DFT results

| compound | space group | case | observed | functional | result |
|---|---|---|---|---|---|
| FeBiO4 | I41md, No. 109 | - | - | HSE06 | density of states within about 0.4 eV of the Fermi level 0.065 states/eV per atom; spin polarisation near the Fermi level -85.51 %; largest spin moment on one atom 2.792 μB |
| AlB2-type VB2 (10-11) surface | P6/mmm, No. 191 | 7.8-Å-thick slab | bulk VB2 (P6/mmm): band gap = 0 eV (a metal, no gap) | r²SCAN+D3(BJ)-ATM | theoretical band gap 0.0 eV |